| formula | space group | functional | remark | result |
|---|---|---|---|---|
| Zn₃STe₂ | I-4m2 | GGA-PBE | - | hole eff. mass (directional harmonic avg.) 0.209 m₀; Hill-averaged shear modulus GH 24.10 GPa; Young's modulus E in the Hill approximation 62.35 GPa; elastic stiffness coefficient c11 91.82 GPa; elastic stiffness coefficient c12 24.36 GPa |
| ScInYN₃ | P3m1 | PW91 | doubtful | hole eff. mass (directional harmonic avg.) 0.556 m₀ |